Computed values

The (11-26) facet of arsenic pentafluoride (R32, #155) was studied in r2SCAN+rVV10, where its specific surface energy equals 0.10 J/m^2.
Within r2SCAN+U, 2H-BaMnO3 (P63/mmc) is found to have a magnetic moment of 0.00 μB per atom.